Relaxed structures from a DFT study of the aqueous equilibrium [Ru(C2H3N3)(H2O)5]²⁺ + C2H3N3 ⇌ [Ru(C2H3N3)2(H2O)4]²⁺ + H2O; ligand, in any protonation state: 1,2,4-triazole

They can include metastable forms and fragments. Learned potentials proposed many of the starting structures.

A dissolved species (4 C, 14 H, 6 N, 4 O and 1 Ru atoms, charge +2, singlet), relaxed in B3LYP-D4 in a continuum of water:
29
pbc="F F F"
Ru 0.496 -0.649 -0.622
C 1.356 0.793 3.09
N 1.721 1.917 2.421
C 1.521 1.662 1.104
N 1.055 0.434 0.986
N 0.947 -0.118 2.239
H 1.402 0.685 4.172
H 1.716 2.359 0.293
C -3.049 1.348 -0.834
N -3.465 0.429 0.074
C -2.408 -0.387 0.308
N -1.396 0.023 -0.432
N -1.797 1.121 -1.155
H -3.676 2.146 -1.227
H -2.406 -1.233 0.991
O 0.148 -2.257 0.755
O -0.036 -1.89 -2.33
O 2.537 -1.377 -0.856
O 0.798 1.009 -1.949
H 2.079 2.782 2.825
H -4.391 0.361 0.498
H 0.768 -2.995 0.637
H 0.374 -1.855 1.626
H -0.715 -2.555 -2.131
H -0.393 -1.386 -3.08
H 3.208 -0.675 -0.855
H 2.679 -1.86 -1.687
H 1.029 0.751 -2.856
H -0.1 1.415 -2.004

A dissolved species (4 C, 14 H, 6 N, 4 O and 1 Ru atoms, charge +2, singlet), relaxed in B3LYP-D4 in a continuum of water:
29
pbc="F F F"
Ru 0.511 -0.573 -0.686
C 1.375 0.655 3.103
N 1.673 1.837 2.506
C 1.462 1.662 1.178
N 1.055 0.422 0.983
N 0.996 -0.217 2.198
H 1.446 0.476 4.174
H 1.607 2.421 0.414
C -3.07 1.363 -0.863
N -3.441 0.475 0.095
C -2.365 -0.317 0.323
N -1.385 0.077 -0.469
N -1.827 1.139 -1.219
H -3.722 2.136 -1.264
H -2.327 -1.135 1.038
O 0.173 -2.256 0.599
O -0.004 -1.713 -2.467
O 2.573 -1.207 -1.002
O 0.802 1.156 -1.923
H 1.994 2.691 2.963
H -4.35 0.413 0.555
H 0.777 -2.996 0.427
H 0.423 -1.908 1.488
H -0.632 -2.436 -2.301
H -0.419 -1.177 -3.163
H 2.656 -1.931 -1.644
H 3.013 -1.532 -0.199
H 1.114 0.956 -2.82
H -0.109 1.517 -2.025

A dissolved species (4 C, 14 H, 6 N, 4 O and 1 Ru atoms, charge +2, singlet), relaxed in B3LYP-D4 in a continuum of water:
29
pbc="F F F"
Ru 0.404 -0.794 -0.495
C 1.592 1.435 2.705
N 1.836 2.392 1.773
C 1.513 1.852 0.572
N 1.091 0.618 0.773
N 1.138 0.351 2.121
H 1.756 1.567 3.772
H 1.59 2.358 -0.386
C -3.152 1.176 -0.791
N -3.477 0.474 0.324
C -2.403 -0.299 0.619
N -1.469 -0.073 -0.285
N -1.938 0.861 -1.177
H -3.814 1.89 -1.278
H -2.335 -0.985 1.459
O 0.202 -2.047 1.235
O -0.346 -2.376 -1.795
O 2.419 -1.588 -0.754
O 0.567 0.515 -2.185
H 2.195 3.333 1.938
H -4.357 0.514 0.84
H 0.804 -2.81 1.222
H 0.52 -1.469 1.968
H -0.767 -2.041 -2.605
H 0.338 -2.992 -2.104
H 3.12 -0.949 -0.544
H 2.611 -1.881 -1.659
H 0.692 0.045 -3.026
H -0.329 0.923 -2.237

A dissolved species (4 C, 14 H, 6 N, 4 O and 1 Ru atoms, charge +2, singlet), relaxed in B3LYP-D4 in a continuum of water:
29
pbc="F F F"
Ru 0.56 -0.324 -0.641
C -1.839 1.273 -1.627
N -1.355 0.35 -0.792
C -2.436 -0.035 -0.044
N -3.542 0.6 -0.38
N -3.145 1.417 -1.377
H -1.287 1.823 -2.385
H -2.386 -0.784 0.742
C 0.603 1.038 3.199
N 0.316 -0.25 3.517
C 0.252 -0.93 2.346
N 0.492 -0.085 1.362
N 0.713 1.161 1.898
H 0.72 1.836 3.93
H 0.035 -1.99 2.247
O 2.59 -1.096 -0.498
O 0.643 -0.563 -2.808
O -0.151 -2.341 -0.518
O 1.246 1.7 -0.719
H -3.803 2.042 -1.843
H 0.176 -0.635 4.451
H 3.1 -1.022 -1.322
H 3.137 -0.66 0.176
H 1.48 -0.932 -3.133
H 0.519 0.261 -3.306
H -0.592 -2.636 -1.332
H 0.564 -2.983 -0.372
H 1.223 1.981 0.226
H 2.171 1.787 -0.999

A dissolved species with 12 outer waters (4 C, 38 H, 6 N, 16 O and 1 Ru atoms, charge +2, singlet), relaxed in B3LYP-D4 in a continuum of water:
65
pbc="F F F"
Ru 0.329 0.321 -0.541
C 2.457 3.385 1.183
N 1.692 4.145 0.366
C 0.932 3.279 -0.349
N 1.226 2.044 0.02
N 2.194 2.109 0.994
H 3.189 3.784 1.882
H 0.193 3.563 -1.091
C -3.264 2.22 0.283
N -3.32 1.227 1.201
C -2.186 0.509 1.042
N -1.468 1.043 0.069
N -2.15 2.132 -0.415
H -4.04 2.969 0.141
H -1.922 -0.368 1.623
O 0.631 -0.345 1.47
O -0.758 -1.483 -1.119
O 2.205 -0.653 -1.111
O 0.214 1.03 -2.557
H 1.686 5.186 0.295
H -4.073 0.979 1.88
H 0.842 -1.312 1.606
H 1.376 0.156 1.843
H -1.595 -1.234 -1.596
H -0.284 -2.103 -1.726
H 3.02 -0.303 -0.661
H 2.345 -0.632 -2.083
H 0.633 0.381 -3.168
H -0.679 1.246 -2.915
O 1.063 -2.944 1.824
H 1.58 -3.225 1.033
H 1.59 -3.191 2.62
O -1.613 -2.995 1.074
H -1.414 -2.443 0.285
H -0.731 -3.09 1.495
O 2.45 -3.607 4.116
H 2.572 -2.837 4.695
H 3.349 -3.934 3.956
O -3.059 -0.767 -2.317
H -2.91 0.105 -2.746
H -3.349 -1.358 -3.029
O -3.669 -2.361 2.775
H -3.379 -2.712 3.631
H -2.909 -2.526 2.16
O 2.29 -3.343 -0.608
H 3.2 -3.672 -0.666
H 2.348 -2.366 -0.76
O 1.697 -0.895 -3.786
H 1.326 -1.795 -3.628
H 2.152 -0.923 -4.64
O -5.039 0.018 2.984
H -4.54 -0.837 2.952
H -4.978 0.312 3.906
O 1.622 6.917 0.125
H 1.46 7.387 0.959
H 2.443 7.304 -0.22
O 0.622 -3.192 -2.761
H 0.199 -3.98 -3.132
H 1.255 -3.505 -2.071
O 4.202 0.274 0.402
H 3.563 0.903 0.819
H 4.389 -0.393 1.081
O -2.311 1.769 -3.129
H -2.311 2.163 -2.22
H -2.587 2.465 -3.744

A dissolved species with 12 outer waters (4 C, 38 H, 6 N, 16 O and 1 Ru atoms, charge +2, singlet), relaxed in B3LYP-D4 in a continuum of water:
65
pbc="F F F"
Ru -0.107 -0.536 -0.169
C -2.994 0.316 -0.827
N -2.156 -0.546 -0.247
C -2.98 -1.467 0.347
N -4.26 -1.213 0.156
N -4.247 -0.087 -0.585
H -2.736 1.198 -1.402
H -2.614 -2.32 0.912
C -0.194 1.143 3.559
N -0.656 -0.071 3.937
C -0.663 -0.833 2.816
N -0.222 -0.11 1.802
N 0.079 1.148 2.271
H -0.061 1.984 4.236
H -0.983 -1.87 2.767
O 2.074 -0.611 -0.076
O 0.022 -0.937 -2.324
O -0.182 -2.636 0.259
O -0.01 1.587 -0.531
H -5.113 0.353 -0.895
H -0.957 -0.369 4.899
H 2.45 -0.501 -0.98
H 2.448 0.131 0.476
H 0.93 -0.706 -2.638
H -0.6 -0.392 -2.88
H -0.366 -3.138 -0.567
H 0.717 -2.949 0.538
H 0.035 1.985 0.361
H 0.835 1.863 -0.996
O 3.834 3.495 -0.064
H 3.646 4.404 0.221
H 4.792 3.473 -0.22
O -4.128 -1.601 6.209
H -4.739 -1.033 6.704
H -4.432 -1.539 5.289
O 2.33 -4.49 -1.78
H 1.426 -4.217 -2.062
H 2.925 -4.119 -2.449
O -0.255 -3.619 -2.288
H -0.225 -2.656 -2.51
H -0.935 -4.018 -2.85
O 0.849 4.05 -3.67
H 0.925 4.999 -3.486
H -0.03 3.786 -3.309
O 2.866 1.384 1.516
H 1.951 1.593 1.796
H 3.181 2.165 1.01
O 2.583 -0.131 -2.704
H 3.31 -0.311 -3.317
H 2.541 0.851 -2.568
O -1.499 -0.811 6.441
H -2.439 -1.111 6.384
H -1.014 -1.562 6.817
O 2.12 2.381 -1.922
H 2.769 2.837 -1.34
H 1.771 3.056 -2.556
O -1.396 2.943 -2.523
H -2.163 3.464 -2.24
H -1.008 2.559 -1.703
O 2.424 -3.242 0.705
H 2.505 -3.701 -0.164
H 2.521 -2.289 0.483
O -1.622 0.531 -3.854
H -1.609 1.439 -3.468
H -1.262 0.628 -4.749
